Calculated properties

## Cu8Cr (I4/mmm, #139)
GGA-PBEsol results
total magnetic moment per atom: 0.44 μB/atom

## AgCs3F4 (Immm, #71)
GGA-PBEsol results
volume: 23.6 Å^3/atom

## IrBaSiO6 (P312, #149), uniaxial [11-20] strain of +2%
r²SCAN results
softest optical mode frequency at q = 0 (negative if unstable): 86.02 cm-1

## Sr3BaI4Br4 (Pm, #6)
r²SCAN results
electron effective mass: 0.50 m₀

## SnPbSSe (R3m, #160), ε = +1.6% along [1-100], all other strain components zero
HSE results
computed E_g^dir: 0.418 eV

## orthorhombic PbCsBr3
r²SCAN results
computed bandgap energy: 3.28 eV

## AlInGaBSbAs3 (Pm)
PET-MAD-S 1.6 (machine-learned potential) results
volume: 22.9 Å^3/atom

## CaGeTe2 (R-3m, #166), external pressure of 2 GPa
HSE results
computed bandgap energy: 2.09 eV